Simulation summary

At the PBEsol+DMFT level, PbRuO3 (Pnma, no. 62) (8 GPa) shows a highest long-lived on-site d-electron moment in the paramagnetic (PM) phase of 0.751 μB, a largest instantaneous d-shell magnetic moment of 1.651 μB and a mass enhancement factor of 1.786.

According to LDA, PbHgSe2 (C2/m, no. 12) (remark: doubtful: it includes the strain energy of another functional's geometry) has a ΔE_f of -0.38 eV/atom.

At the MACE-MPA-0 (machine-learned potential) level, Y2Fe3RuGe4 (C222, no. 21) (remark: without LO-TO splitting) shows a maximum zone-center phonon frequency (no LO-TO splitting) of 229 cm^-1.

At the HSE06 level, Pb2ZnO3 (P-3m1, no. 164) shows a calculated minimum direct band gap of 1.050 eV and a m_h* (harmonic average over directions) of 0.333 m₀.

At the r²SCAN level, WC-type niobium mononitride (+2.25% shear deformation between [1-100] and [0001]) shows an avg. NN distance r_NN of 2.206 Å, a shortest bond length from N to its first coordination sphere of 2.206 Å and a longest N bond length in the first coordination shell of 2.256 Å.

According to LDA, Sn2PtSe5S (Cm, no. 8) has a calculated VBM–CBM gap of 0.49 eV.

According to PBEsol, Zn8S3Se4Te (P4/mmm) has a ΔE_f of -0.40 eV/atom.

According to HSE06, ScTlSe2O8 (P-3m1, no. 164) has a CBM effective mass of 0.60 m₀.

According to PBEsol, Zr4CoPt3Ge4 (Pm, no. 6) has a ΔE_f of -0.99 eV/atom.

According to PET-MAD-S 1.6 (machine-learned potential), TiW2Al5 (P4/mmm, no. 123) has a ΔE_f of -0.20 eV/atom.

At the PBEsol+DMFT level, Cd2CoHgTe4 (Pmm2) shows a highest long-lived on-site d-electron moment in the paramagnetic (PM) phase of 2.861 μB and a largest instantaneous d-shell magnetic moment of 2.896 μB.

According to r²SCAN, NbCo2Cu3Al2 (P3m1) (on the lattice of NbIr2Cu3Al2) has an avg. NN distance r_NN of 2.479 Å and an average Co-site bond length (11 nearest neighbors) of 2.635 Å.